First-principles data

According to r2SCAN+D3(BJ)-ATM, P(O) (4-fold site) in calcium metagermanate perovskite (Pnma, orthorhombic) (1/24 substitution) has an energy of substitution of 8.02 eV.